{"compound": "BaLuP2O8", "space_group": "P-3m1", "system": "-1% biaxial strain in the (0001) plane", "method": "GGA-PBEsol", "average volume per atom [Å3/atom]": 15.3}
{"compound": "Ti3Au3Zn3Al2Ga", "space_group": "P-1", "system": "P-1 order with 56% unlike pairs", "method": "PET-OMAD-S (machine-learned potential)", "heat of formation [eV atom⁻¹]": -0.40}
{"compound": "SrCaAu2Ga2", "space_group": "P-3m1", "system": "-1% uniaxial strain along [0001]", "method": "GGA-PBEsol", "remark": "doubtful: the k-mesh, or the interpolation on it, may be too coarse", "density of electronic states g(E) within roughly 0.2 eV on either side of the Fermi level [states/eV per atom]": 0.560}
{"compound": "C4H8N3O4P", "space_group": "P1", "method": "MACE-MPA-0+D3(BJ) (machine-learned potential)", "heat of formation [eV atom⁻¹]": -0.81}